{"formula": "RhCo₂Ni", "sg": "P3m1, trigonal", "case": "(112̄0) surface, thickness t = 7.7 Å", "xc": "DFT (PBEsol)", "E_vac − E_F [eV]": 4.56}
{"formula": "PdCu₅", "sg": "Cmmm, orthorhombic", "case": "(1 0 0) surface, thickness t = 5.5 Å", "xc": "optB88-vdW", "E_vac − E_F [eV]": 4.82}
{"formula": "CaAg3Ga3", "sg": "P21/m", "case": "(010) surface, 10.9 Å film", "xc": "HSE12s", "E_vac − E_F [eV]": 3.83}
{"formula": "TiMoSe4", "case": "As substituting for Se (next to 1 Mo and 2 Ti) in a sheet, 6.25% As", "xc": "HSE06 hybrid DFT", "E_vac − E_F [eV]": 5.48}
{"formula": "La₂Pd₂Sn", "sg": "P4/mbm, tetragonal", "case": "(1 0 1) surface, thickness t = 12.2 Å", "xc": "r2SCAN meta-GGA", "E_vac − E_F [eV]": 2.88}
{"formula": "BaPt₄Si₄", "sg": "I4/m, tetragonal", "case": "(1 0 0) surface, thickness t = 16.9 Å", "xc": "DFT (PBEsol)", "E_vac − E_F [eV]": 4.29}
{"formula": "CoFe", "sg": "Pm3̄m, cubic", "case": "(1 1 0) surface, thickness t = 4.0 Å", "xc": "HSE06 hybrid DFT", "remark": "doubtful", "E_vac − E_F [eV]": 4.81}
{"formula": "SrMgAg₅", "sg": "I4̄m2, tetragonal", "case": "(1 0 0) surface, thickness t = 7.2 Å", "xc": "MS-B86bl", "E_vac − E_F [eV]": 3.78}
{"formula": "TeSe", "sg": "P2₁2₁2₁, orthorhombic", "case": "(0 0 1) surface, thickness t = 11.0 Å", "xc": "TASK", "remark": "doubtful", "E_vac − E_F [eV]": 4.84}
{"formula": "Sc₆Sn₂N", "sg": "Fm3̄m, cubic", "case": "(1 1 1) surface, thickness t = 15.4 Å", "xc": "DFT-LDA", "E_vac − E_F [eV]": 4.02}
{"formula": "BaVNiAs₂", "sg": "I4̄m2, tetragonal", "case": "(1 0 0) surface, thickness t = 7.9 Å", "xc": "DFT (PBEsol)", "E_vac − E_F [eV]": 3.62}
{"formula": "Fe₈Al₂Si", "sg": "C2/m, monoclinic", "case": "(1 0 0) surface, thickness t = 15.0 Å", "xc": "r2SCAN meta-GGA", "remark": "doubtful", "E_vac − E_F [eV]": 4.07}
{"formula": "Fe₂Ir", "sg": "C2/m, monoclinic", "case": "(1 1 0) surface, thickness t = 10.5 Å", "xc": "DFT-LDA", "E_vac − E_F [eV]": 4.30}
{"formula": "BaPd2Al", "sg": "Pmmn", "case": "(010) surface, 10.4 Å film", "xc": "r2SCAN meta-GGA", "E_vac − E_F [eV]": 3.52}
{"formula": "Pd₆AuZn₂", "sg": "Fmmm, orthorhombic", "case": "(0 1 0) surface, thickness t = 10.9 Å", "xc": "r²SCAN+SOC", "E_vac − E_F [eV]": 4.84}
{"formula": "Ca₃PdAl₃Ge₂", "sg": "P6̄2m, hexagonal", "case": "(101̄0) surface, thickness t = 6.0 Å", "xc": "DFT (PBEsol)", "E_vac − E_F [eV]": 3.36}
{"formula": "Ca₂AlSi", "sg": "Amm2, orthorhombic", "case": "(0 1 0) surface, thickness t = 15.5 Å", "xc": "HISS", "E_vac − E_F [eV]": 3.41}
{"formula": "CrIr4", "case": "(110) film, about 8 Å thick ({210} on the underlying cubic axes)", "xc": "HSE06 hybrid DFT", "remark": "doubtful", "E_vac − E_F [eV]": 5.05}
{"formula": "Y2GeSb", "case": "(001) film, about 8 Å thick (on the ordered crystal's own axes)", "xc": "r2SCAN meta-GGA", "E_vac − E_F [eV]": 3.53}
{"formula": "VSe5", "sg": "Cmcm", "case": "sheet, 2 layers", "xc": "r²SCAN+D3(BJ)", "remark": "doubtful", "E_vac − E_F [eV]": 4.60}
{"formula": "Ag2Al7", "sg": "P-31m", "case": "(11-20) surface, 5.1 Å film", "xc": "r2SCAN meta-GGA", "E_vac − E_F [eV]": 4.33}
{"formula": "YScAuAg", "sg": "F-43m", "case": "(110) surface, 7.4 Å film", "xc": "DFT (PBEsol)", "E_vac − E_F [eV]": 3.44}
{"formula": "Ta₃As", "sg": "I4̄, tetragonal", "case": "(1 1 0) surface, thickness t = 14.5 Å", "xc": "GAM", "E_vac − E_F [eV]": 3.60}
{"formula": "ordered ZrZnGa₀.₅Al₀.₅", "case": "(11-20) film, thickness ≈ 8 Å, Sn substituted for the outermost Al", "xc": "r2SCAN meta-GGA", "E_vac − E_F [eV]": 4.59}
{"formula": "WCo₃", "sg": "Pmmn, orthorhombic", "case": "(1 0 0) surface, thickness t = 6.1 Å", "xc": "r2SCAN meta-GGA", "E_vac − E_F [eV]": 4.92}
{"formula": "Ni₈ZnSi₂", "sg": "Immm, orthorhombic", "case": "(0 1 0) surface, thickness t = 9.3 Å", "xc": "r²SCAN+rVV10", "E_vac − E_F [eV]": 5.01}
{"formula": "FePd₂Cu", "sg": "I4/mmm, tetragonal", "case": "(1 0 0) surface, thickness t = 3.9 Å", "xc": "TASK", "E_vac − E_F [eV]": 4.38}
{"formula": "Mg₂PtSn", "sg": "P4/mmm, tetragonal", "case": "(1 1 0) surface, thickness t = 6.6 Å", "xc": "vdW-DF2", "E_vac − E_F [eV]": 4.37}
{"formula": "Ba₈La", "sg": "I4/mmm, tetragonal", "case": "(1 0 0) surface, thickness t = 6.3 Å", "xc": "WC", "E_vac − E_F [eV]": 0.63}
{"formula": "Pu2Pd2In", "sg": "P4/mbm", "case": "(100) surface, 11.1 Å film", "xc": "r2SCAN meta-GGA", "remark": "not the ground state", "E_vac − E_F [eV]": 3.04}
{"formula": "CrIr₅", "sg": "Cmmm, orthorhombic", "case": "(0 1 0) surface, thickness t = 17.0 Å", "xc": "r2SCAN meta-GGA", "remark": "doubtful", "E_vac − E_F [eV]": 5.29}
{"formula": "PtAu", "sg": "P63/mmc", "case": "(10-10) surface, 14.5 Å film", "xc": "r2SCAN meta-GGA", "E_vac − E_F [eV]": 5.47}